Calculated properties

compound  space group  expt.  theory  convex hull distance ΔE_hull [meV per atom]  cohesive energy [eV atom⁻¹]  density [g/cm3]
BaS  Pm-3m  BaS (cubic, Fm-3m): density = 4.3 g/cm³ (293 K); BaS (rock salt, Fm-3m): cohesive energy = 214.6 kcal/mol  r²SCAN+rVV10  158  4.94  5.08